Calculations on the initial uptake of bis(ethylcyclopentadienyl)ruthenium after the inhibitor 1-hexyne (100 Pa; a full layer wherever it stays) on bare Ru(0001) vs. methylated amorphous SiO2 standing in for SiOCH, σ(Si-CH3) = 2.8 nm⁻², σ(OH) = 1.4 nm⁻² (at 10 Pa precursor) with transition-state theory on rev-vdW-DF2//r²SCAN+rVV10 (no better than guessing on published processes) (remark: this method missed its lab check on sticking probabilities; first steps on ideal surfaces, not a film's selectivity; one patch of a glass that a learned potential made; the limits are for a further step that takes 1 s or no time; the slab may have a lower form; this approach missed its lab check on selectivity; uptake on Ru(0001) is rough; uptake on SiOCH may be too high) yield a lower limit of log10 of the uptake rate on Ru(0001) over that on SiOCH (150 °C) of -44.8 and a upper limit of log10 of the uptake rate on Ru(0001) over that on SiOCH (150 °C) of -41.9.